- RuSi in P63/mmc: r2SCAN (remark: doubtful) average Fermi velocity 2.436 10⁵ m/s
- NiAl3 in P-6m2: vdW-DF2 (remark: doubtful) average Fermi velocity 5.708 10⁵ m/s
- TiNbMo2 in Fm-3m: r2SCAN average Fermi velocity 5.056 10⁵ m/s, isotropic shear modulus μ (Hill approximation) 34.88 GPa, aggregate Young's modulus Y (VRH) 98.90 GPa, C11 289.5 GPa, C12 156.1 GPa, C44 21.90 GPa
- alpha-Zr in P63/mmc: PW91 (remark: doubtful) average Fermi velocity 2.893 10⁵ m/s
- CsCl-type PdCu, +1.5% biaxial strain in the (110) plane: PBEsol average Fermi velocity 3.739 10⁵ m/s, isotropically averaged Drude plasma energy 5.910 eV, mean ρ0 × λ over crystal directions 8.631 10⁻¹⁶ Ω m², strain energy 5.376 meV per atom, average in-plane stress (tensile positive) 4.217 GPa
- AgCuAl2 in P3m1: revPBE+D3(BJ) average Fermi velocity 8.525 10⁵ m/s
- Ag2CuIn in I-4m2, on the lattice of Ag2CuAl: PBE+D3 (remark: doubtful) average Fermi velocity 11.24 10⁵ m/s
- Al2Sn in Fm-3m, on the lattice of Mg2Sn: r2SCAN+D3(BJ)-ATM average Fermi velocity 8.055 10⁵ m/s
- Ba in Im-3m, at 3 GPa: PBEsol average Fermi velocity 4.441 10⁵ m/s, isotropically averaged Drude plasma energy 3.856 eV, mean ρ0 × λ over crystal directions 16.14 10⁻¹⁶ Ω m²
- B19 MoIr in Pmma: vdW-DF average Fermi velocity 5.424 10⁵ m/s
- ε-TiH2 in I4/mmm, at 3 GPa: AM05 (remark: doubtful) average Fermi velocity 2.535 10⁵ m/s
- hcp Zn, +1.2% biaxial strain in the (0001) plane: PBEsol+D3(BJ) average Fermi velocity 13.02 10⁵ m/s, isotropically averaged Drude plasma energy 9.160 eV, Drude plasma frequency for light polarized in the basal plane 7.722 eV, intraband plasma frequency ωp (E ∥ c) 11.51 eV, mean ρ0 × λ over crystal directions 9.079 10⁻¹⁶ Ω m², in-plane ρλ product 11.79 10⁻¹⁶ Ω m² [observed: unstrained Zn (P63/mmc): plasma energy 10.01 eV, plasma energy 10 eV]